Calculated properties

Calculations on Pd4Se (001) in P-42_1c, tetragonal (5.6 Å film) with r2SCAN yield a density of states N(E) averaged over approximately EF ± 0.2 eV of 0.777 states/eV per atom.
With PBEsol, we obtain for Mo2W (0001) in P-3m1, trigonal (13.6 Å film) a density of states N(E) averaged over approximately EF ± 0.2 eV of 0.778 states/eV per atom.
Calculations on a (110)-oriented film of AlPt (about 13 Å thick, with Ge for the outermost Al) with LDA yield a density of states N(E) averaged over approximately EF ± 0.2 eV of 0.387 states/eV per atom.
Calculations on BeNi in Pm-3m, cubic with LDA yield a density of states N(E) averaged over approximately EF ± 0.2 eV of 0.475 states/eV per atom and an average vF of 4.607 10⁵ m/s.
Calculations on TiW3 (100) in C2/m, monoclinic (8.9 Å film) with PBEsol yield a density of states N(E) averaged over approximately EF ± 0.2 eV of 0.965 states/eV per atom.
With LDA, we obtain for CuMg2 (010) in Fddd, orthorhombic (8.9 Å film) (remark: doubtful) a density of states N(E) averaged over approximately EF ± 0.2 eV of 0.379 states/eV per atom.
Calculations on a (111)-oriented surface of Ru (ruthenium) in Fm-3m, cubic (8.8 Å film) with r2SCAN yield a density of states N(E) averaged over approximately EF ± 0.2 eV of 1.632 states/eV per atom.
With PBE, we obtain for Co2Si2TaTi (100) in Pmn2_1, orthorhombic (3.6 Å film) a density of states N(E) averaged over approximately EF ± 0.2 eV of 0.940 states/eV per atom.
With LDA, we obtain for a sheet of Janus PtSSe in P3m1 (3 layers) (remark: doubtful) a density of states N(E) averaged over approximately EF ± 0.2 eV of 0.139 states/eV per atom.
Calculations on the (001) surface of MgCuAl2 in Cmcm (10.7 Å film) with PBEsol yield a density of states N(E) averaged over approximately EF ± 0.2 eV of 0.420 states/eV per atom.
Calculations on Hf4NiP (101) in P4/mcc, tetragonal (8.0 Å film) with PBEsol yield a density of states N(E) averaged over approximately EF ± 0.2 eV of 0.940 states/eV per atom.
Calculations on CGeSi2 (11-20) in P3m1, trigonal (8.7 Å film) with PBE (remark: doubtful) yield a density of states N(E) averaged over approximately EF ± 0.2 eV of 0.143 states/eV per atom.
Calculations on face-centered cubic aluminum (111) (11.6 Å film) with PBEsol yield a density of states N(E) averaged over approximately EF ± 0.2 eV of 0.428 states/eV per atom.
Calculations on LuNi2B2C in I4/mmm with PBE yield a density of states N(E) averaged over approximately EF ± 0.2 eV of 0.495 states/eV per atom.
With PBEsol, we obtain for A7 antimony (0001) (7.3 Å film) a density of states N(E) averaged over approximately EF ± 0.2 eV of 0.106 states/eV per atom.
Calculations on CGe3Si2 in Cm, monoclinic with r2SCAN yield a density of states N(E) averaged over approximately EF ± 0.2 eV of 0.073 states/eV per atom.
With PBEsol, we obtain for fluorite-type scandium dihydride a density of states N(E) averaged over approximately EF ± 0.2 eV of 0.234 states/eV per atom and an average vF of 5.662 10⁵ m/s.
Calculations on a (101)-oriented surface of CuO (cupric oxide) in P4_2/mmc, tetragonal (10.0 Å film) with LDA yield a density of states N(E) averaged over approximately EF ± 0.2 eV of 0.593 states/eV per atom.
With PBE, we obtain for orthorhombic molybdenum digermanide (100) (9.5 Å film) a density of states N(E) averaged over approximately EF ± 0.2 eV of 0.612 states/eV per atom.
Calculations on CoCuNi (11-20) in P3m1, trigonal (4.9 Å film) with PBEsol yield a density of states N(E) averaged over approximately EF ± 0.2 eV of 1.161 states/eV per atom, a spin polarization ratio near the Fermi energy of -69.96 % and a largest local spin magnetic moment μ_spin of 1.851 μ_B.
Calculations on Al4Cu3 in C2/m, monoclinic with PBE yield a density of states N(E) averaged over approximately EF ± 0.2 eV of 0.345 states/eV per atom.
Calculations on LuRuS2 (11-20) in R-3m, rhombohedral (3.9 Å film) with PBE yield a density of states N(E) averaged over approximately EF ± 0.2 eV of 0.977 states/eV per atom.
With PBE, we obtain for FeRu (110) in Pm-3m, cubic (8.4 Å film) a density of states N(E) averaged over approximately EF ± 0.2 eV of 1.493 states/eV per atom, a spin polarization ratio near the Fermi energy of -3.22 % and a largest local spin magnetic moment μ_spin of 2.822 μ_B.
With PBEsol, we obtain for LiBi in P4/mmm (remark: doubtful) a density of states N(E) averaged over approximately EF ± 0.2 eV of 0.321 states/eV per atom.
Calculations on the (10-10) surface of VN in P63/mmc (9.5 Å film) with PBE yield a density of states N(E) averaged over approximately EF ± 0.2 eV of 0.624 states/eV per atom.
With rSCAN, we obtain for a (111)-oriented surface of Pd (palladium) in Fm-3m, cubic (17.9 Å film) a density of states N(E) averaged over approximately EF ± 0.2 eV of 2.003 states/eV per atom.
With PBE, we obtain for a (10-10)-oriented surface of MoN (molybdenum mononitride) in P6_3/mmc, hexagonal (9.8 Å film) a density of states N(E) averaged over approximately EF ± 0.2 eV of 0.502 states/eV per atom.
With LDA, we obtain for the (010) surface of TiTaGe2 in Amm2 (4.5 Å film) a density of states N(E) averaged over approximately EF ± 0.2 eV of 1.015 states/eV per atom.
Calculations on a (11-20)-oriented surface of BiFeO3 (bismuth ferrite) in R3c, rhombohedral (5.5 Å film) with PBEsol (remark: not the ground state) yield a density of states N(E) averaged over approximately EF ± 0.2 eV of 0.538 states/eV per atom and a spin polarization ratio near the Fermi energy of -54.39 %.
Calculations on hcp hafnium (11-20) in P6_3/mmc, hexagonal (6.4 Å film) with PBE (remark: doubtful) yield a density of states N(E) averaged over approximately EF ± 0.2 eV of 0.940 states/eV per atom.
With PBE, we obtain for the (101) surface of W2Ni in I4/mmm (8.9 Å film) a density of states N(E) averaged over approximately EF ± 0.2 eV of 0.843 states/eV per atom.
Calculations on PRu2Sb in Pmn2_1, orthorhombic with r2SCAN+SOC yield a density of states N(E) averaged over approximately EF ± 0.2 eV of 0.507 states/eV per atom.